Calculated properties

At the r2SCAN + T-matrix and Boltzmann transport level, a Cu interstitial defect in monoclinic HfO₂ (space group #14) (direction-averaged, q = +1, n_def = 1e20 cm⁻³, carrier-phonon scattering not included) (remark: this method missed its lab check on dopants that give free carriers; the defect's scattering is probably a little low; the host's anharmonic force constants fit less well than usual) shows a κ_lat(200 K) of 17.2 W/m·K, a κ_lat(400 K) of 8.58 W/m·K and a κ_lat(600 K) of 5.92 W/m·K.
At the HSE06-D3(BJ)//r2SCAN+rVV10 with a ωB97M-V cluster correction level, the etch step (*Si)(*SiH)2Si• + CH3Cl(g) → (*Si)(*SiH)2SiCl + CH3(g) (the dangling bond taking Cl from CH3Cl) on Si(110), with one H on each top Si atom (1.25 nm² cell) (remark: r2SCAN+rVV10 missed its lab check on barriers; semilocal DFT tends to lower or remove radicals' barriers) shows an Ea (from the adsorbed state) of 0.56 eV, a barrier height relative to the separated reactants of 0.34 eV, an Ea,rev (from adsorbed products) of 1.00 eV and an overall reaction barrier, taken as the greatest climb from any state to a later one on the energy profile including desorption of 0.56 eV.
According to DFT-r2SCAN, an O atom (bonded to 1 In and 2 Zn; to 1 In and 3 Zn without the defect; 2.16 Å from the defect) at an O vacancy holding one H (charge +1; as H on metal; the missing O was bonded to 1 In and 3 Zn; nearest metals Zn at 1.9 Å, Zn at 1.9 Å, In at 2.4 Å, Zn at 2.8 Å and In at 3.0 Å) in amorphous In-Zn oxide (In:Zn = 1:2) (remark: such values missed their lab check; a learned potential made the glass; includes a lasting rearrangement of the glass) has an electric quadrupole coupling constant C_Q of the O-17 nucleus of 3.88 MHz and an EFG asymmetry parameter η of 0.34.
At the r2SCAN+rVV10//rev-vdW-DF2 level, the surface reaction CH₃CH₂I* → C₂H₅* + I* over Ru(0001) at a Me-amd coverage of 3.1 per nm² (1.59 nm² cell, Me-amd: N,N'-dimethylacetamidinate) (remark: not checked against measurements) shows a reaction energy with each species adsorbed separately of -1.39 eV.
At the ωB97M-V//ωB97X-D3(BJ) level, the gas-phase dissociative electron attachment e⁻ + InCpCl2 → InCpCl⁻ + Cl (remark: not checked against measurements) shows an Eth (thermochemical, 0 K) of 0.61 eV.
According to r2SCAN+rVV10, the reaction O-H* + TiCp(OMe)3 → O-Ti(C5H5)(OMe)2* + MeOH (first ligand exchange) on (101) surface of α-cristobalite SiO₂ with 4.9 Q³ silanols per nm² (1.63 nm² supercell) (remark: this method missed its lab check on barriers) has an activation energy Ea measured from the adsorbed state of 0.48 eV, an ETS relative to the separated reactants of -0.88 eV, an activation barrier for the reverse reaction, starting from the adsorbed products of 0.61 eV and an overall barrier for reaction and desorption, taken as the largest uphill energy difference from any earlier to any later state of 0.70 eV.
According to RPBE//rev-vdW-DF2, decomposition of SiH₂Cl₂* to SiHCl₂* + H* on Ru/Si-terminated RuSi(110) in the CsCl structure type, preloaded with 12.3 O/nm² (surface cell area 0.97 nm²) (remark: the layer has a lower arrangement that the search missed; the surface itself rearranges; the search may have missed a lower arrangement of the layer; may include a further rebuilding of the surface; any barrier to entering the layer is left out; no saddle, and the path may rise further) has an apparent activation energy along the proposed path, relative to the reactant in the gas phase of 1.06 eV.
At the DD-PBE0 + transition-state theory with r2SCAN prefactors level, interstitial H in amorphous In-Ga-Zn oxide (In:Ga:Zn = 10:1:1) (177-atom sample no. 6) (remark: a learned potential made the glass; the activation energy is too high, to judge by measurements) shows a log D (base 10, D in cm²/s) for the +1 charge state at 100 °C of -16.9, a log D (base 10, D in cm²/s) for the +1 charge state at 200 °C of -13.6 and a log D (base 10, D in cm²/s) for the +1 charge state at 300 °C of -11.5.
At the rev-vdW-DF2 level, the reaction Al(C2H5)(acac)* → Al(C2H5)* + acac* on Al/Ru-terminated RuAl(110) (acac: acetylacetonate) (remark: this method missed its lab check; DFT didn't follow the whole path) shows an activation energy from the adsorbed reactant of 0.87 eV.
According to DFT-HSE06, Nb on Ga's site in CuAu-ordered GaAlAs2 (space group P-4m2) (an ordered alloy) has a closest niobium–arsenic distance, charge state +1 of 2.50 angstrom, a displacement of Nb from the lattice site in charge state +1 of 0.03 angstrom, a closest niobium–arsenic distance, charge state 0 of 2.53 angstrom and a displacement of Nb from the lattice site in charge state 0 of 0.02 angstrom.
At the r2SCAN molecular dynamics level, a recoiling N atom in hexagonal GaN (space group #186) (wurtzite, PKA bonded to 4 Ga, 192-atom supercell at 0 K, launched toward a bonded neighbor about 3° off that bond axis, 3° from the direction to a bonded neighbor, 71° from the c axis, impact parameter 0.1 Å with the Ga atom 1.9 Å ahead) (remark: not checked against measurements; from the kinematics of one head-on collision with a free atom) shows a minimum xenon ion kinetic energy to reach the recoil threshold for any stable defect of 81.5 eV and a minimum electron kinetic energy to reach the recoil threshold for any residual lattice damage of 157 keV.
At the r2SCAN-D4//ωB97X-D3(BJ) level, the gas-phase dissociative electron attachment e⁻ + Fe(acac)3 → Fe(acac)2⁻ + acac (acac: acetylacetonato) (remark: not checked against measurements) shows an Eth (thermochemical, 0 K) of 2.17 eV.
At the HSE06 (partly with r2SCAN force constants) + T-matrix and Boltzmann transport level, Cr incorporated on the Ga sublattice in ZB GaAs (charge q = 0, 2S = 3, n_def = 1×10²⁰ cm⁻³, T = 300 K, BTE-RTA) (remark: the same calculation in r2SCAN missed its lab check; leaves out scattering by the defect's spin or reorientation; rough, as its electronic state depends on the k-points; rough, as an atom is too loosely held to be harmonic) shows a frequency up to which the spectral thermal conductivity integrates to 50% of κ_lat of 2.8 THz and a cutoff phonon mean free path for 50% accumulation of κ_lat of 37 nm.
At the optB88-vdW on rev-vdW-DF2 geometries level, an ordered monolayer of the alcohol C4H10O (R-OH → RO* + ½ H2, R = butyl) on bare Rh(111) surface (surface density 4.02 molecules per nm², 1 in each cell) (remark: not checked against measurements) shows an energy change per molecule on reaction of the gas with the uncoated surface (negative if energy is released) of -0.78 eV.
At the rev-vdW-DF2 level, MoCl4 adsorbed on Mo(110) precovered with 14.3 Al per nm² (1.12 nm² cell) (remark: it may split as it lands) shows a shortest interfacial Mo–Al bond, adsorbate Mo to surface Al of 2.62 angstrom, a shortest interfacial Cl–Al bond, adsorbate Cl to surface Al of 2.32 angstrom and a longest Mo-Cl bond length in the adsorbate of 2.48 angstrom.
At the BEEF-vdW on rev-vdW-DF2 geometries level, an ordered monolayer of the alcohol C10H5F17O (R-OH → RO* + H*, R = 1H,1H,2H,2H-perfluorodecyl, H* on a surface anion) on clean monoclinic ZrO₂(001) (surface density 2.48 molecules per nm², 2 in each cell) (remark: not checked against measurements; the surface may rebuild to a lower form) shows an energy change per molecule on reaction of the gas with the uncoated surface (negative if energy is released) of -2.35 eV.
According to PBEsol on HSE06 geometries, a defect pair of W incorporated on the Hf sublattice and a Zr vacancy in HfZrO₄ (space group #7) (polar orthorhombic phase, Hf and Zr in alternate (001) planes, charge -1, spin 1/2, about C1 symmetry, nucleus: Hf with 7 O at 2.01 to 2.29 Å, 4.18 Å from the atom with the most spin) (remark: this charge is never the stable one) has a net spin within the atom's Voronoi cell of 0.008 electrons.
At the ωB97X-D3(BJ) level, the gas-phase oxygen transfer RhCl(PF3)2 + N2O → RhOCl(PF3)2 + N2 (remark: a species has a lower, rearranged form) shows a reaction entropy change ΔS at 298 K and a pressure of 1 bar of 13.7 J/(mol K) and a zero-point energy correction to the reaction enthalpy of -10.9 kJ mol⁻¹.
According to r2SCAN ΔSCF on HSE06 geometries, an O atom (bonded to 2 Si at 1.61 to 1.62 Å with an angle of 124°; 5.2 Å from the defect's centre; 2.7 Å into the amorphous SiO2 from the interface) at an O vacancy (charge 0; 0.5 Å into the amorphous Al2O3 from the interface) in a stack of amorphous Al2O3 on amorphous SiO2 (remark: atoms' shifts narrowly missed their lab check; one small model of the interface; includes this model's interface dipole) has a ΔBE(O 1s) vs. the interior mean of defect-free amorphous Al₂O₃ of 0.52 eV.
At the DFT-r2SCAN level, a Si dangling bond (backed by three Si, a centre of the Pb family) with added CH3 near the interface of SiO₂ on (001) silicon (model 3) (in the silicon, 0.9 Å away from interface 1) (remark: one site in one model; its depth differs with its charge; this method missed its lab check) shows a C–H separation at charge state 0 of 1.092 angstrom, a ν̃_harm(C-H), charge state 0 of 3073 1/cm, an anharmonic ν̃(C–H) stretch, charge state 0 of 2954 1/cm, a harmonic C-D stretching-mode wavenumber in the 0 charge state of 2256 1/cm and a ν_anh(C-D), charge 0 of 2192 1/cm.
According to r2SCAN+rVV10, the reaction Si-O + NH3 → Si-NH2 + H-O of one molecule with one Si-O bond in HfSiO₄ in non-crystalline form (attack on Si bonded to 4 O, cleaving one typical 1.62 Å bond to O that bridges 2 Si at 133°) (remark: not checked against measurements; a learned potential made the glass; other bonds change too; the search is unsure in glasses with a metal) has an encounter complex energy relative to the infinitely separated molecule and glass of -0.79 eV.
At the DFT-HSE06 level, a defect pair of Mg incorporated on the Si sublattice and Ti incorporated on the Si sublattice in β-Si₃N₄ (lowest-energy configuration for each charge state) (remark: not checked against measurements) shows a relaxation volume in charge state -1 with the Fermi level at the valence band maximum of 16.7 Å^3 and a relaxation volume in charge state -1 with the Fermi level at the conduction band minimum of 14.5 Å^3.
According to RPBE on r2SCAN geometries, Au diffusion via vacancies in hexagonal V₂AlC (space group #194) (on the Al sublattice, in a pair with one Al vacancy) (remark: not checked against measurements; activation energies built on it missed their lab check) has a barrier to migration parallel to the (001) plane of 0.70 eV and an energy of the highest solute–vacancy exchange transition state above the lowest-energy solute–vacancy pair of 0.65 eV.
At the r2SCAN with half a core hole level, an O atom (of a hydroxyl; neighbours Zn at 2.05 Å (which has 4 O), In at 2.20 Å (6 O), In at 2.50 Å (6 O); H at 0.970 Å; 0.97 Å from the defect) at interstitial H (charge +1; as a hydroxyl; nearest metals Zn at 2.4 Å, In at 2.5 Å, Zn at 2.7 Å, In at 2.7 Å and Ga at 3.0 Å) in amorphous In-Ga-Zn oxide (In:Ga:Zn = 2:1:3) (remark: such values missed their lab check; a learned potential made the glass; includes a lasting rearrangement of the glass) shows an O K-edge NEXAFS onset shift referenced to the same atom without the defect of 1.85 eV and an E_centroid(with defect) − E_centroid(without defect) for the same atom's O K-edge absorption of 1.11 eV.
According to r2SCAN+rVV10, a single Ta atom on a free-standing 1H-MoS₂ sheet one layer thick, with one S vacancy on its upper face, stretched 2% biaxially (deposited from above, final relaxed position) (remark: this method missed its lab check) has a h above the central plane of the sheet of 1.72 angstrom.
At the DD-RSH-CAM level, Fe on Ta's site in B-Ta2O5 (space group C2/c) (remark: this method missed its lab check on levels) shows an emission FWHM at 300 K for electron capture in charge state -1 of 0.81 eV.
At the LC-ωPBE-D3(BJ)/SMD//B3LYP-D4 level, aqueous-phase rupture of the Si–Ge linkage in Si(GeH₃)₂(OH)-GeH₃, a cluster mimicking SiGe, by OH⁻ in the presence of N(CH₃)₄⁺ (3 more waters included explicitly, 1 mol dm⁻³ etchant with its components already associated, proceeds associatively) (remark: this method missed its lab check; ωB97M-V's barriers for Ge and SiGe are far above those from measured etch rates) shows a largest free energy barrier at 25 °C measured from the reactants or any preceding minimum of 60.9 kJ mol⁻¹ and a log10 of the per-bond transition state theory rate in s⁻¹ at 25 °C with 1 M preformed etchant complex of 2.1.
According to DFT-r2SCAN, a Zn atom (neighbours O at 1.97, 2.04 and 2.04 Å; H at 1.58 Å; nearest metal Zn at 2.76 Å; 1.58 Å from the defect) at an O vacancy holding one H (charge -1; as H on metal; the missing O was bonded to 1 In and 2 Zn; nearest metals Zn at 1.8 Å, In at 2.4 Å, Zn at 2.4 Å, In at 3.4 Å and Zn at 3.7 Å) in amorphous In-Zn oxide (In:Zn = 1:1) (remark: such values missed their lab check; a learned potential made the glass; it may ionize in a larger cell; metals trap two of the electrons, and in HSE06 such forms are almost never as stable as charge +1) has a ⁶⁷Zn quadrupolar coupling constant C_Q of -23.7 MHz and an EFG asymmetry parameter η of 0.06.
According to DFT-r2SCAN, a Ga atom (bonded to 4 O and 1 H; to 4 O without the defect; 1.79 Å from the defect) at interstitial H (charge -1; as H on metal; nearest metals Zn at 1.6 Å, Ga at 1.8 Å, Ga at 2.9 Å, Zn at 3.1 Å and Zn at 3.2 Å) in gallium zinc oxide (amorphous, 2 Ga per 1 Zn) (remark: such values missed their lab check; a learned potential made the glass; usually not the lowest form at this charge; the sign means little, as η is near 1) has a gallium-71 quadrupolar coupling C_Q of 11.0 MHz and an EFG asymmetry parameter η of 0.91.
According to r2SCAN on HSE06 geometries, C on N's site next to Mg on Al's site in wurtzite AlN (space group P63mc) (charge -1, spin 1/2, about C3v symmetry, nucleus: Al with 4 N at 1.88 to 1.90 Å, 4.25 Å from the atom with the most spin, mean of 6 alike) (remark: the isotropic part lacks core polarization) has an isotropic component of the aluminum-27 hyperfine interaction of 0.94 MHz and a ²⁷Al dipolar hyperfine coupling b (A∥ = a_iso + 2b) of 0.45 MHz.
At the rev-vdW-DF2 level, Ir(hfac)(CO)2 adsorbed on Ir(111) precovered with 5.0 O per nm² (1.61 nm² cell, hfac: hexafluoroacetylacetonate) shows a longest C-F bond length in the adsorbate of 1.36 angstrom.
According to DFT-HSE06, Mg on Ga's site with added H near the interface of pseudomorphic Al0.25Ga0.75N on GaN(0001) (4.0 Å into the Al0.25Ga0.75N from interface 1, the Ga face, (0001), of GaN against Al0.25Ga0.75N) (remark: one site in one model; not checked against measurements) has a H binding energy at fixed charge state q = 0 (free-atom reference, positive = bound) of 3.82 eV, a binding energy of H in the p-type limit (EF at the GaN VBM, free-atom reference, positive if bound) of 3.82 eV, a binding energy relative to an isolated H atom with the Fermi level at midgap of GaN (positive = bound) of 2.34 eV and an energy gain on capture of a neutral H atom from vacuum (Fermi level at the GaN conduction-band minimum, positive if exothermic) of 0.74 eV.